DFT results

Ni3Sn (I4/mmm)
functional: PBEsol
average DOS within approximately ±0.2 eV of the Fermi level: 0.642 states/eV per atom
average v_F: 3.957 10⁵ m/s

Ga1 O8 P1 V2 (C2/m, monoclinic)
functional: WC
average DOS within approximately ±0.4 eV of the Fermi level: 0.384 states/eV per atom
spin polarisation near the Fermi level: 97.37 %
maximum site-projected spin moment: 0.913 μ_B